Simulation summary

bare Mo(110), reaction Ru(tmm)(CO)3 → Ru(tmm)(CO)3* (between the inhibitors; Ru(tmm)(CO)3 = tricarbonyl(trimethylenemethane)ruthenium) at a full inhibitor layer of (dimethylamino)trimethylsilane (bound by SiMe3(NMe2) → SiC5H14N* + ½ H2; 2.0 per nm²), 1.54 nm² cell | rev-vdW-DF2//r2SCAN+rVV10 (remark: not checked against measurements; the inhibitors move aside, over an unknown barrier) | ΔE_rxn (separated reactants → adsorbed products): -4.23 eV
amorphous Ta₂O₅ surface bearing 4.7 OH groups per nm², reaction O-H* + Hf(MeCp)2Me2 → O-Hf(MeCp)2Me* + CH4 (Hf(MeCp)2Me2 = dimethylbis(methylcyclopentadienyl)hafnium), 1.27 nm² cell | optB88-vdW//r2SCAN+rVV10 (remark: not checked against measurements; one patch of a glass that a learned potential made; the slab has a lower form) | ΔE_rxn (separated reactants → adsorbed products): -3.41 eV | overall energy change of reaction from isolated reactants to isolated products: -3.09 eV | desorption energy E_des of the gas-phase product: 0.32 eV
clean (001) surface of silicon with 2×1 periodicity, reaction Sb (adatom) + Si (top layer) → Sb (top layer) + Si (adatom) (an adatom's exchange into the top layer), 2.36 nm² cell | r2SCAN+rVV10 (remark: not checked against measurements; a bare dimer is flat rather than buckled in some state) | reaction energy to the product, at the best site found: -0.29 eV
Si(001)-2x1:H, reaction SiHSiH3(g) + H* → SiH2(SiH3)* (insertion in a surface bond) at a surface Si atom, 2.36 nm² cell | r2SCAN+rVV10 (remark: not checked against measurements; a structure isn't fully relaxed) | reaction energy ΔE, separated reactants → product: -3.02 eV
pristine Cu(111), reaction Ru(tmm)(CO)3 → Ru(tmm)(CO)2* + CO* (Ru(tmm)(CO)3 = tricarbonyl(trimethylenemethane)ruthenium) at a full inhibitor layer of ethanethiol (bound by EtSH → C2H5S* + ½ H2; 6.1 per nm²), less one molecule per cell,, 1.48 nm² cell | rev-vdW-DF2//r2SCAN+rVV10 (remark: not checked against measurements; a surface atom is drawn up, over an unknown barrier) | ΔE_rxn (separated reactants → adsorbed products): 1.01 eV
BBB* → B2* + B* on the Si-terminated TaSi₂(101̄2) surface | RPBE//rev-vdW-DF2 (remark: not checked against measurements; the surface itself rearranges) | reaction energy at infinite separation of the adsorbed species: -0.03 eV
amorphous HfO2 with 6.7 OH per nm², reaction HfCl4 → HfCl3* + Cl* at a full inhibitor layer of (dimethylamino)trimethylsilane (bound by SiMe3(NMe2) + H* → SiC3H9* + C2H7N; 2.5 per nm²), 1.19 nm² cell | r2SCAN+rVV10 (remark: not checked against measurements; one patch of a glass that a learned potential made) | ΔE_rxn (separated reactants → adsorbed products): -1.49 eV
CNH₂* → CNH* + H* on the Si-terminated NbSi₂(101̄2) surface | rev-vdW-DF2 (remark: not checked against measurements; the surface itself rearranges) | reaction energy at infinite separation of the adsorbed species: -0.47 eV
C₂H₅* → C₂H₄* + H* on the Al-terminated Al₃Ti(110) surface | RPBE//rev-vdW-DF2 (remark: not checked against measurements) | reaction energy at infinite separation of the adsorbed species: 0.93 eV
the reaction N2H4* + O* → NH2NH* + OH* on Ru(0001) precovered with 11.8 O per nm², 1.02 nm² cell | rev-vdW-DF2 (remark: not checked against measurements) | reaction energy at infinite separation of the adsorbed species: -0.31 eV
elementary step CH₃I* → CH₃* + I* at the Co/Si-terminated (100) surface of CoSi | optB88-vdW//rev-vdW-DF2 (remark: not checked against measurements) | reaction energy at infinite separation of the adsorbed species: -1.02 eV
reaction (Cp)* → CHCHCHCHCH* on Al/Rh-terminated RhAl(110) | optB88-vdW//rev-vdW-DF2 (remark: not checked against measurements) | reaction energy at infinite separation of the adsorbed species: 0.94 eV
SiHCl₂* → SiHCl* + Cl* on the Si-terminated tetragonal WSi₂(112) surface | optB88-vdW//rev-vdW-DF2 (remark: not checked against measurements) | reaction energy at infinite separation of the adsorbed species: -0.35 eV
hydroxylated monoclinic ZrO₂(1̄11) with 4.5 bridging OH/nm², reaction O-Zr(C5H5)(NMe2)2* + O → O-Zr(C5H5)(NMe2)(NMeCH2)* + OH (hydrogen abstraction by a radical; following O-H* + ZrCp(NMe2)3 → O-Zr(C5H5)(NMe2)2* + HNMe2; the grafted Zr is bonded to two O of the surface), 1.33 nm² cell | r2SCAN+rVV10 (remark: not checked against measurements) | reaction energy after desorption of the gaseous product, relative to the separated reactants: -1.03 eV
a-SiO₂ with Si-CH₃ species at an areal density of 4.1 nm⁻², etch step (*O)3Si(CH3) + HF(g) + H2O(g) → (*O)3SiF + CH4(g) + H2O(g) (HF replacing CH3, with H2O as the proton's relay), at the Si that starts bonded to O at 1.61, O at 1.64, O at 1.66 and C at 1.84 Å, whose 1.84 Å bond breaks, 1.45 nm² cell | RPBE//r2SCAN+rVV10 (remark: not checked against measurements; may include the release of crowding strain; one patch of a glass that a learned potential made; one site of one small amorphous model) | relative energy of the separated products (separated reactants = 0): -1.69 eV | E(adsorbed products) − E(separated reactants): -1.60 eV | energy change on desorption of both gaseous product molecules: -0.08 eV
elementary step CH₃CH* → CH₂CH* + H* at the Ni/Si-terminated (111) surface of NiSi | optB88-vdW//rev-vdW-DF2 (remark: not checked against measurements) | reaction energy at infinite separation of the adsorbed species: -0.64 eV
splitting of CH₂CH* into CH₂* and CH* on Al-terminated γ-TiAl(110) | r2SCAN+rVV10//rev-vdW-DF2 (remark: not checked against measurements; the slab's lower magnetic state isn't used) | reaction energy at infinite separation of the adsorbed species: -0.83 eV
bare W(110), reaction EtOH → C2H5O* + H* (by C-H scission; EtOH = ethanol), 1.13 nm² cell | rev-vdW-DF2//r2SCAN+rVV10 (remark: not checked against measurements) | reaction energy from the separated reactants to the adsorbed products, with the surface annealed: -1.55 eV
Ge(111), with one H on each top Ge atom, etch step (*Ge)GeI3 → *GeI + GeI2(g) (GeI2 leaving), 1.25 nm² cell | HSE06-D3(BJ)//r2SCAN+rVV10 with a ωB97M-V cluster correction (remark: not checked against measurements) | reaction energy (to the adsorbed products, before desorption): 0.26 eV
a-Si₃N₄ surface model with 4.3 NH₂ sites and 4.3 NH sites per nm², etch step (*N)Si(OH)3 + H2O(g) → *NH + Si(OH)4(g) (H2O breaking the last Si-N back bond; once the site has reacted with 2 H2O), at the Si that starts bonded to O at 1.62, O at 1.64, O at 1.64 and N at 1.75 Å, whose 1.75 Å bond breaks, 1.16 nm² cell | HSE06-D3(BJ)//r2SCAN+rVV10 with a CCSD(T) cluster correction (remark: not checked against measurements; its edge-sharing tetrahedra may be unusually reactive; one patch of a glass that a learned potential made; one site of one small amorphous model; the surface is metastable, as it has a lower form) | relative energy of the separated products (separated reactants = 0): 0.11 eV | E(adsorbed products) − E(separated reactants): -1.05 eV | desorption energy E_des of the volatile product: 1.16 eV
elementary step CO₂* → CO* + O* at the Al/Sc-terminated (111) surface of Al₃Sc | RPBE//rev-vdW-DF2 (remark: not checked against measurements) | reaction energy at infinite separation of the adsorbed species: -1.64 eV
SiFI* dissociation to SiF* + I* over the Ru/Si-terminated CsCl-type RuSi(110) slab | optB88-vdW//rev-vdW-DF2 (remark: not checked against measurements) | reaction energy at infinite separation of the adsorbed species: -0.26 eV
CO* → C* + O* on Al/Co-terminated CoAl(110) | optB88-vdW//rev-vdW-DF2 (remark: not checked against measurements) | reaction energy at infinite separation of the adsorbed species: 0.37 eV
disordered RuO₂ adlayer on Ru(0001) with surface OH coverage of 3.8 per nm² (model of native RuOx on Ru), reaction O-[C3H9Si]* + MoCl5 → O-MoCl4* + [C3H9Si]Cl at a full inhibitor layer of (dimethylamino)trimethylsilane (bound by SiMe3(NMe2) + H* → SiC3H9* + C2H7N; 2.5 per nm²), less one molecule per cell,, 1.57 nm² cell | optB88-vdW//r2SCAN+rVV10 (remark: not checked against measurements; a surface atom is drawn up, over an unknown barrier; its electronic state is in doubt; one patch of a glass that a learned potential made; other bonds change too) | ΔE_rxn (separated reactants → adsorbed products): -0.86 eV | overall energy change of reaction from isolated reactants to isolated products: -1.27 eV